formula, symmetry, method, result
SrV2F6, P-31m, r2SCAN+U, electric field gradient (EFG) Vzz at strontium nuclei -3.30 ×10²¹ V/m²; η of the EFG at Sr 0.00; magnitude of e²qQ/h at the Sr site 24.3 MHz; frequency of the uppermost Sr NQR line 4.05 MHz; electric field gradient (EFG) Vzz at vanadium nuclei 0.36 ×10²¹ V/m²; η of the EFG at V 0.00
CaBi2OsO8, P2/m, DFT (r2SCAN), D(EF) with spin-orbit interaction 0.09 per eV per atom